amorphous HfO2-SiO2-ZrO2-Al2O3 (molar ratio 50.5:26.3:17.9:5.3) | r2SCAN+rVV10 (remark: a learned potential made the glass) | electronic dielectric constant 3.63 | static dielectric constant 12.9
amorphous O66.67Si33.33, manganese substituting for silicon (MnSi) | HSE06 hybrid DFT (remark: this method failed its lab check; a learned potential made the glass; HSE06 spreads holes too much in silica) | standard deviation over sites of the transition level above valence band (+1/0) 0.22 eV | standard deviation over sites of the transition level above valence band (0/-1) 0.23 eV | standard deviation over sites of the transition level above valence band (-1/-2) 0.29 eV
amorphous Fe66B24Si10 | r2SCAN meta-GGA (remark: a learned potential made the glass) | harmonic heat capacity (500 K) 0.549 J/(g K) | harmonic heat capacity (600 K) 0.561 J/(g K)
amorphous O60Sr20Ti20, copper at an interstitial site (Cu_{i}) | HSE06 hybrid DFT (remark: this method failed its lab check; a learned potential made the glass; the carrier often lies away from the defect) | standard deviation over sites of the transition level above valence band (+1/0) 0.24 eV | standard deviation over sites of the transition level above valence band (0/-1) 0.20 eV | standard deviation over sites of the transition level above valence band (+1/-1) 0.13 eV